| Compound | Space group | Theory | Modulus of rigidity [GPa] | Young's modulus (Y) [GPa] |
|---|---|---|---|---|
| HoRu2SiC | Cmcm, no. 63 | r2SCAN | 83 | 220 |